Calculated properties

We ran RPBE ΔSCF on r²SCAN+rVV10 geometries on a surface Ru atom (bonded to 9 Ru, and to N and Hf of the adsorbate; 0.2 Å above the adsorbate-free surface's top heavy atom) beside intact adsorbed Hf(NMe2)4 on adsorbate-free Ru (0001) facet (adsorbed at an areal density of 0.99/nm²) (remark: its lab check passed, but had no case like this) and found that its core-level Ru 3d5/2 binding energy (from the Fermi level, calibrated to one measured line) is 279.77 eV and its core-level Ru 3d5/2 binding-energy shift (relative to the substrate's own line) is -0.23 eV.
When the HfSi(111) surface (space group Pnma) (outer planes as cut: Si/Hf/Si/Si at depths of 0.0/0.1/0.8/1.2 Å, axes: 6.9 × 3.8 × 5.2 Å) is calculated with RPBE//rev-vdW-DF2 (remark: not checked against measurements), the surface energy (at mid-range chemical potentials) is 2.0 J/m².
We ran DFT-r2SCAN on Nb on Au's site at the coherent twin boundary on (111) in Au (space group Fm-3m) and found that its Bader charge of Nb (on the site nearest the fault plane) is 1.57 e, its distance from Nb to its nearest atom (on the site nearest the fault plane) is 2.881 Å, its Bader charge of Nb (far from the fault) is 1.56 e, its distance from Nb to its nearest atom (far from the fault) is 2.88 Å and its relaxation volume (far from the fault) is 0.3 Å³.
When the reaction Ti* + 4 Hacac(g) → Ti vacancy holding 4 H + Ti(acac)4(g) at a top Ti atom (originally bonded to 5 O) on clean rutile TiO2(110) surface (simulation cell with a 1.15 nm² cross-section parallel to the surface) is calculated with r²SCAN+rVV10 (remark: this method missed its lab check on which materials etch; sensitive to the slab's thickness), the overall reaction energy per atom removed is -1.18 eV.
We ran HSE06 on r²SCAN+rVV10 geometries on Gd-doped layered hexagonal Al0.75Sc0.25N (16.7% of cation sites, layers held flat) (fully relaxed Al28Sc12Gd8N48 supercell, one special quasi-random structure) (remark: this method missed its lab check; 4f levels left out) and found that its calculated band gap (counting any defect levels) is 2.3 eV.
When Cu(dmap)2 adsorbed on Al-terminated θ-CuAl2(001) precovered with 1.1 dmap per nm² (1.83 nm² cell, dmap: 1-dimethylamino-2-propoxide) is calculated with optB88-vdW//rev-vdW-DF2 (remark: the same calculation in rev-vdW-DF2 missed its lab check on clean surfaces; the surface itself rearranges), the adsorption energy (negative if bound) is -4.67 eV and the change in adsorption energy from the clean surface (positive if weaker) is 0.17 eV.
When benzene adsorbed on bare W(110) (non-dissociative adsorption, θ = 0.88 nm⁻²) is calculated with rev-vdW-DF2, the shortest bond from adsorbate C to surface W is 2.20 Å.
When the dissociation of adsorbed SiHF into adsorbed SiF and H on Mo/Si-terminated tetragonal MoSi2(110) is calculated with r²SCAN+rVV10//rev-vdW-DF2 (remark: the same calculation in rev-vdW-DF2 missed its lab check), the activation barrier from the adsorbed reactant is 0.74 eV.
When an O vacancy near the interface of amorphous Al2O3 on amorphous InGa3Zn2O8 (4.9 Å into the amorphous InGa3Zn2O8 from interface 1) is calculated with HISS (remark: one site in one model; a metastable level in HSE06; the glass itself may hold the carrier; a lower structure may be missing; the same calculation in HSE06 missed its lab check), the transition level above valence band of amorphous InGa3Zn2O8 (+2/+1) is 3.31 eV.
When copper interstitial in amorphous La2Hf2O7 (mean of per-cell minimum-energy sites) is calculated with HSE06 on r²SCAN geometries (remark: not checked against measurements; a learned potential made the glass), the transition level above valence band (+2/+1) is 1.90 eV and the transition level above valence band (+1/-1) is 3.80 eV.
When a C atom (in CO; bonded to O, and to 3 Mo of the surface) of the adsorbed product of the step CoCp(CO)2 → Co(C5H5)(CO)* + CO* on adsorbate-free Mo (110) facet (adsorbed at an areal density of 0.89/nm²) is calculated with RPBE ΔSCF on r²SCAN+rVV10 geometries (remark: not checked against measurements; the product may have lower forms), the core-level C 1s binding-energy shift (relative to C bonded to O and Co in gaseous CoCp(CO)2, after adding the adsorbate-free surface's work function) is -3.58 eV.
When the fragmentation Ta(HF)(NH)(a) → Ta(NH)(a) + HF(a) on (10-11)-oriented ε-TaN with nitrogen termination is calculated with harmonic transition-state theory on r²SCAN+rVV10//rev-vdW-DF2 (remark: the same calculation in rev-vdW-DF2 missed its lab check on barriers; the barrier may be far too high, as the path may not begin at the reactant's lowest pose; only an estimate, as no saddle converged; a reactant or product has no intact minimum; further bonds break past the saddle), the log10 of the forward rate constant in s⁻¹ (200 °C) is 7.0, the log10 of the forward rate constant in s⁻¹ (300 °C) is 8.2 and the log10 of the forward rate constant in s⁻¹ (400 °C) is 9.0.
When the triply charged cation [Ga(CH4N2S)(H2O)5]³⁺ in water (octahedral, singlet, ligand bound by 1 S; ligand, in any protonation state: thiourea) is calculated with ωB97M-V/SMD//B3LYP-D4 with 12 explicit outer waters, the total intrinsic atomic orbital charge on the outer waters is 0.95 e.
We ran DFT-r2SCAN on a free-standing 0.62 nm thick (111) film of Cu (space group Fm-3m) (3 layers of atoms, upper face decorated with ordered fluorine adatoms (9 nm⁻²), J ∥ [10-1], T = 300 K) (remark: not checked against measurements) and found that its ballistic conductance per width is 6.28 G₀/nm, its ballistic conductance per cross-sectional area is 0.786 ×10¹⁵ S/m², its ratio to the bulk's ballistic conductance per area is 0.669, its ratio to the bulk's conductivity (at the same constant relaxation time) is 0.459 and its ratio to the clean film's ballistic conductance (along the same crystal direction) is 0.603.
When the aqueous cleavage of the Si-O bond of Si(OH)3-OSi(OH)3 (a cluster model of SiO2) by water (helped by acetic acid) (3 additional explicit water molecules, 1 M etchant, associative mechanism) is calculated with r²SCAN-D4/SMD//B3LYP-D4 (remark: this method missed its lab check; in ωB97M-V/SMD it lies below a neighboring minimum, so is no barrier from that side), the Gibbs energy of the third transition state relative to the separated reactants (Si-O breaks, 25 °C) is 64.0 kJ/mol.
We ran ωB97M-V/SMD//B3LYP-D4 on Si–N bond cleavage by F⁻ in the silicon nitride cluster model Si(NH2)2(OH)-NHSiH3 in aqueous solution (1 M etchant, 3 more waters treated explicitly, associative channel, distinct from the lowest-lying path found) (remark: this method missed its lab check; ωB97M-V's Si-N barriers are far below those from measured etch rates) and found that its Gibbs energy barrier at 25 °C (largest rise from the reactants or any minimum reached first) is 78.5 kJ/mol.
We ran HSE06 (partly with r²SCAN force constants) + T-matrix and Boltzmann transport on Au on Ge's site in zinc-blende GeSi (space group F-43m) (ordered model, charge -1, no free-carrier scattering, 1e20 defects/cm³) (remark: the same calculation in r2SCAN missed its lab check on dopants that give free carriers; rough, as its electronic state depends on the k-points; the real, disordered material conducts heat much less well; the force constants are rough) and found that its mean phonon-defect scattering rate (0.5 THz) is 0.21 ns⁻¹, its mean phonon-defect scattering rate (1 THz) is 6.2 ns⁻¹, its mean phonon-defect scattering rate (1.5 THz) is 180 ns⁻¹, its mean phonon-defect scattering rate (2 THz) is 260 ns⁻¹, its mean phonon-defect scattering rate (3 THz) is 100 ns⁻¹ and its mean phonon-defect scattering rate (4 THz) is 81 ns⁻¹.
We ran RPBE on diffusion of the Sc vacancy along the coincidence interface of Al3Sc(111) with Ru(0001) (3:13 surface unit cells, twist angle 16.1°, in-plane strain in Ru of 2.7% and 2.7%) (remark: the same calculation in r2SCAN missed its lab check; an idealized interface) and found that its segregation energy from the same defect in bulk Al3Sc (negative if bound) is -0.74 eV.
When a single N-for-O substitution in an amorphous oxide with cation composition In:Ga:Zn = 2:1:3 (at an O site with original Zn–O bonds of 1.94 and 1.97 Å and In–O bonds of 2.12 and 2.27 Å) is calculated with DFT-HSE06 (remark: a learned potential made the glass; not checked against measurements, and a related check on crystals missed; the RPA puts such levels lower in energy; one site in one model), the transition level below conduction band (+1/-1) is 0.79 eV.
We ran ωB97M-V//r²SCAN+rVV10 on tricarbonyl(trimethylenemethane)ruthenium adsorbed on a full inhibitor layer of (dimethylamino)trimethylsilane (bound by SiMe3(NMe2) + H* → SiC3H9* + C2H7N; 3.9 per nm²), less one molecule per cell, on OH-terminated amorphous Ta2O5 (4.7 OH nm⁻²) (cell footprint 1.27 nm²) (remark: not checked against measurements; one patch of a glass that a learned potential made; the slab has a lower form) and found that its molecular adsorption energy (negative if bound) is -0.52 eV.
We ran r²SCAN on HSE06 geometries on an O_i-Si_In pair in bixbyite In2O3 (space group Ia-3) (charge +2, spin 1/2, on the In site with 6 O at a mean 2.19 Å, about C1 symmetry, nucleus: In with 6 O at 2.10 to 2.31 Å, 3.22 Å from the atom with the most spin) and found that its quadrupole coupling eQVzz/h of ¹¹⁵In is 190 MHz and its net spin on the atom (in its Voronoi cell) is 0.001 electrons.
We ran r²SCAN on r²SCAN+rVV10 geometries on intact adsorbed WCl5 on clean (110)-oriented NiAl surface (adsorbed at an areal density of 1.08/nm²) and found that its work function with the adsorbate is 5.70 eV.
When a two-atom system of uncharged Na and Rb in free space (lowest state identified, spin-unrestricted SCF) is calculated with scalar-relativistic r²SCAN, the expectation value of S² (3 Å apart) is 0.00.
When the RhCl(PF3)2 adsorbate on Rh(111) is calculated with rev-vdW-DF2 (remark: this method missed its lab check), the adsorption energy (negative if bound) is -3.33 eV and the formation energy (against Rh(s), HCl(g), HF(g), PH3(g) and H2(g)) is -6.01 eV.